Simulation summary

[HSE06 hybrid DFT] orthorhombic silicon dioxide (Ibam), vanadium-for-silicon substitution (site 2 of 2), substitution level 1/12: calculated widest gap near the Fermi level = 3.005 eV, calculated gap between filled and empty levels = 3.005 eV, net spin moment of the cell = 1 μB, largest spin moment on one atom = 0.787 μB; vs experimental value: undoped SiO2 (phase not stated): band gap 9.0 eV (indirect)
[HSE06 hybrid DFT] HfSn4S9Se, neutral S vacancy (site 9 of 9) in a sheet, 30-atom cell: calculated widest gap near the Fermi level = 0.979 eV, calculated gap between filled and empty levels = 0.979 eV
[BLYP] monoclinic GeSiN2O (Cc): calculated widest gap near the Fermi level = 4.048 eV, calculated gap between filled and empty levels = 4.048 eV
[DFT-LDA] triclinic In2SnBr2I2 (P-1), neutral bromine antisite on the iodine site, simulation box of 35 atoms: calculated widest gap near the Fermi level = 1.214 eV, calculated gap between filled and empty levels = 1.214 eV
[DD-PBE0] CuFeI4 (C2), Mn substituting for Fe, 1 in 6: calculated widest gap near the Fermi level = 0.779 eV, calculated gap between filled and empty levels = 0.360 eV, net spin moment of the cell = 1 μB, largest spin moment on one atom = 4.208 μB
[DD-r2SCANH] tetragonal CaMg6ZnO8 (P4/mmm), neutral vacant oxygen site (next to 2 Ca, 2 Mg and 2 Zn), simulation box of 32 atoms (remark: doubtful): calculated widest gap near the Fermi level = 2.842 eV
[HSE06 hybrid DFT] 4H-SiC (P63mc), Re substituting for Si (site 1 of 2), 1 in 16: calculated widest gap near the Fermi level = 0.975 eV, calculated gap between filled and empty levels = 0.000 eV, net spin moment of the cell = 1 μB, largest spin moment on one atom = 0.569 μB; vs experimental value: undoped SiC (4H, P63mc): band gap 3.27 eV
[HSE06 hybrid DFT] monoclinic ordered Rb1.5K0.5ZnGe (Pm), neutral hydrogen at an interstitial site, simulation box of 32 atoms: calculated widest gap near the Fermi level = 0.481 eV, largest spin moment on one atom = 0.027 μB